Computed values

ωB97M-V//ωB97X-D3(BJ) predicts that the gas-phase dissociative ionization e⁻ + TiEtCl3 → TiCl3 + C2H5⁺ + 2 e⁻ (remark: not checked against measurements; unsure, as CCSD(T) disagrees) has a thermochemical threshold energy at 0 K of 9.98 eV.